Calculated properties

[r2SCAN-D4/SMD//B3LYP-D4] aqueous cleavage of the Si-O bond of Si(C3H7)(OH)2-OSiH3 (a cluster model of a low-k film or a silane's monolayer) by OH⁻, 3 further explicit waters, etchant at 1 mol/L, associative path (remark: this method missed its lab check): ΔG‡ at 25 °C (maximum rise in G from the reactants or any prior minimum) = 60.9 kJ/mol, common logarithm of the transition-state theory (TST) rate per bond per second in 1 molar etchant at 25 °C = 2.1
[r2SCAN+rVV10] isolated Mo adatom on strained Ta(110) (in-plane εxx = εyy = −3%): distance to the closest Ta atom at the transition state for the easiest surface hop = 2.43 Å, adatom z coordinate at the saddle point of the easiest hop, with the clean surface's topmost atom at z = 0 = 1.82 Å, net atomic charge from Bader analysis at the saddle of the easiest hop = -0.38 e, absolute Hirshfeld spin moment of the adatom at the saddle point of the easiest hop = 0.76 μB
[r2SCAN] layered hexagonal (held flat) AlN with Sc on 41.7% of the cation sites, with the dopants filling whole columns along c, stress-free, Al28Sc20N48 cell (remark: the same calculation in HSE06 missed its lab check): calculated energy band gap (counting any defect levels) = 1.52 eV
[harmonic transition-state theory on r2SCAN+rVV10//rev-vdW-DF2] c-[C(CHC)CCCHCHCH]* + O* → c-[C(CC)CCCHCHCH]* + OH* on Mo(321) (remark: the same calculation in rev-vdW-DF2 missed its lab check on barriers): log10 of the forward rate constant in s⁻¹ at 200 °C, per site at unit coverages = -6.3, log10 of the forward rate constant in s⁻¹ at 300 °C, per site at unit coverages = -2.8, log10 of the forward rate constant in s⁻¹ at 400 °C, per site at unit coverages = -0.4, base-10 logarithm of the per-site reverse rate constant in s⁻¹ at 300 °C and unit coverages = 1.9